Computed values

According to ωB97M-V//r²SCAN+rVV10, the reaction O-H* + Si2Cl6 → O-Si(SiCl3)Cl2* + HCl (first ligand exchange; SiCl3 = trichlorosilyl) on amorphous InGaZnO₄ with 6.9 OH/nm² (1.16 nm² cell) (remark: r2SCAN+rVV10 missed its lab check on barriers; a barrierless path may exist; a higher saddle may lie on the way; a lower path may exist; a more strongly bound state lies off this path; one patch of a glass that a learned potential made) has a ΔE‡ (from the adsorbed state) of 0.77 eV and a max(Ej − Ei) over all states i and later states j of the reaction path, including the desorbed state of 0.77 eV.

According to r²SCAN-D4/SMD//B3LYP-D4, the aqueous cleavage of the Zn-O bond of Zn(OH)(H2O)2-OSn(OH)3 (a cluster model of an oxide of In, Ga, Zn or Sn, such as IGZO or ITO) by HF with H3O⁺ (3 further explicit waters, etchant at 1 mol/L, its parts already together, a path on which the metal first binds the new group) (remark: this method missed its lab check; includes the metal's uptake of water; the metal may hold too few waters; forms with a further bridge, which can be much lower, were left out) has a ΔG(separated reactants → product complex) at 25 °C of -147.1 kJ/mol.

According to HSE06 on r²SCAN geometries, an O atom (bonded to 3 In at 2.08 to 2.33 Å) in In-Ga-Zn oxide (amorphous, 4:1:1 metal atomic ratio) (defect-free, quenched sample 7) (remark: such values missed their lab check; a learned potential made the glass) has a nuclear quadrupole coupling constant C_Q of ¹⁷O of -2.69 MHz.

According to LAK ΔSCF on r²SCAN geometries, an O atom (of a hydroxyl; neighbours Zn at 1.99 Å (which has 4 O), In at 2.35 Å (6 O), Zn at 2.42 Å (5 O); H at 0.968 Å; 0.97 Å from the defect) at interstitial H (charge -1; as a hydroxyl; nearest metals Zn at 2.4 Å, Zn at 2.7 Å, Zn at 2.7 Å, In at 2.8 Å and In at 2.9 Å) in amorphous In-Zn mixed oxide with a molar In-to-Zn ratio of 1:3 (remark: a learned potential made the glass; it may ionize in a larger cell; metals trap two of the electrons, and in HSE06 such forms are almost never as stable as charge +1; includes a lasting rearrangement of the glass; without the cell's charged background, about 0.2 eV higher per unit of positive charge) has an O 1s BE shift vs. mean O BE of the defect-free film of 1.09 eV.

According to rev-vdW-DF2, the band of the antisymmetric deformation of CH3 bonded to Mo and Si (mixed with the umbrella of CH3 bonded to Mo and Si; the lower in wavenumber of 2 such; one mode per cell) at the reacting site after the step SiMe3(NMe2) → SiMe3* + NMe2* on bare Mo(110) surface (1.1 nm² cell) (remark: not checked against measurements; the product may have lower forms) has a surface-normal component of the infrared intensity per cell of 0.2 km/mol.

At the harmonic transition-state theory on RPBE//rev-vdW-DF2 level, the reaction CH2CCH* + O* → CHCCH* + OH* on Ir(100) shows a log10(kf/s⁻¹) at 200 °C, per site at unit coverages of 3.1, a log10(kf/s⁻¹) at 300 °C, per site at unit coverages of 4.8, a log10(kf/s⁻¹) at 400 °C, per site at unit coverages of 6.0 and a log10 of the reverse rate constant in s⁻¹ at 300 °C, per site at unit coverages of 7.3.

At the r²SCAN ΔSCF on r²SCAN+rVV10 geometries level, a C atom (in C3NiO3; bonded to O and Ni, and to 3 W of the surface; one of 2 alike) of the adsorbed product of the step Ni(CO)4 → Ni(CO)3* + CO* on pristine W(110) (coverage 0.88 per nm²) (remark: its lab check passed, but had no case like this; the product may have lower forms) shows a C 1s core-level binding energy relative to EF (calibrated against one experimental peak) of 284.59 eV.

At the r²SCAN with HSE06 band edges level, vanadium incorporated on the scandium sublattice in cubic scandium oxide (on the 24d site with 6 O neighbours at a mean 2.12 Å, in the growth that favours it most, with chemical potentials relative to the elements of -0.57 eV for V and -3.55 eV for Sc) (remark: not checked against measurements) shows a formation energy at the VBM for charge state +2 of -4.67 eV, a formation energy at the VBM for charge state +1 of -2.56 eV, a formation energy at the VBM for charge state 0 of 0.26 eV, a formation energy at the VBM for charge state -1 of 4.68 eV and an energy of defect formation with the Fermi level at the gap centre of 0.26 eV.

At the DFT (r2SCAN) level, a Ga atom (with a share of the trapped electrons; neighbours O at 1.90, 1.91 and 1.97 Å; nearest metal Zn at 2.46 Å; 2.39 Å from the defect) at interstitial H (charge -1; as a hydroxyl; nearest metals Ga at 2.4 Å, Ga at 2.5 Å, Zn at 2.8 Å, Ga at 2.9 Å and Ga at 3.0 Å) in amorphous Ga-Zn mixed oxide with a molar Ga-to-Zn ratio of 5:1 (remark: not checked against measurements; a learned potential made the glass; metals trap two of the electrons; includes a lasting rearrangement of the glass; without the cell's charged background, about 0.2 eV higher per unit of positive charge; with the core hole its sign may differ) shows an initial-state Ga 1s binding energy relative to the average for gallium in the defect-free film of -0.37 eV and a Ga 1s BE shift (initial state only, same atom, defective minus pristine) of -0.60 eV.

According to LAK on r²SCAN geometries, an O atom (bonded to 4 Zn; 2.93 Å from the defect) at an O vacancy (charge +2; the missing O was bonded to 3 Zn; nearest metals Zn at 2.1 Å, Zn at 2.7 Å, Zn at 2.7 Å, Ga at 3.2 Å and Zn at 3.3 Å) in amorphous Ga-Zn mixed oxide with a molar Ga-to-Zn ratio of 1:2 (remark: such values missed their lab check; a learned potential made the glass; includes a lasting rearrangement of the glass) has a nuclear quadrupole coupling constant C_Q of ¹⁷O of 2.07 MHz.

According to PBE0-D3(BJ)//ωB97X-D3(BJ), the gas-phase dissociative ionization e⁻ + MoCl4(thf)2 → MoCl3(thf)2⁺ + Cl + 2 e⁻ (thf: tetrahydrofuran) (remark: not checked against measurements) has a thermodynamic threshold (T = 0 K) of 9.16 eV.

At the HSE06 on r²SCAN+rVV10 geometries level, vacancy-compensated Be-doped Pca2₁ Hf₀.₅Zr₀.₅O₂, Be on 3.12% of cation sites and vacancies on 1.56% of O sites ((001) film at +2% biaxial strain, one quasi-random Zr16Hf15BeO63 cell, lowest unconstrained path found for polarization reversal in 32 formula units) (remark: not checked against measurements; the path passes a structure below both polar states) shows a ΔEsw (switching barrier) of 8.9 meV per formula unit.

At the HSE06 on r²SCAN geometries level, a Ga atom (bonded to 4 O at 1.82 to 1.85 Å) in In-Ga-Zn oxide (amorphous, 1:4:1 metal atomic ratio) (defect-free, quenched sample 6) (remark: such values missed their lab check; a learned potential made the glass; the sign means little, as η is near 1) shows a C_Q (e²qQ/h) of ⁷¹Ga of -9.4 MHz.

According to HSE06 on r²SCAN geometries, a Ga atom (bonded to 4 O at 1.77 to 1.91 Å) in amorphous In-Ga mixed oxide with a molar In-to-Ga ratio of 1:2 (defect-free, quenched sample 5) (remark: such values missed their lab check; a learned potential made the glass) has a C_Q (e²qQ/h) of ⁷¹Ga of 25.5 MHz.

At the r²SCAN+rVV10//rev-vdW-DF2 level, the reaction Ru(CH2CHCHCH2)(PhEt)* → Ru(CH2CHCCH2)(PhEt)* + H* on Ru(10-15) precovered with 5.9 NH per nm² (1.69 nm² cell, PhEt: ethylbenzene) (remark: the same calculation in rev-vdW-DF2 missed its lab check on clean surfaces' barriers; the layer rearranges into a higher form than its reference, and a lower one may exist; the search may have missed a lower arrangement of the layer) shows a reaction barrier measured from the adsorbed reactant of 1.74 eV and an ETS relative to the gas-phase reactant of -1.48 eV.

At the DFT-PBEsol level, monoclinic (P21/c) HfO2 with Ho on 6.25% of the cation sites and compensating vacancies on 1.56% of the O sites (stress-free, one quasi-random Hf30Ho2O63 cell) (remark: not checked against measurements) shows an energy above the polar orthorhombic phase (Pca2_1) of -50.9 meV per formula unit.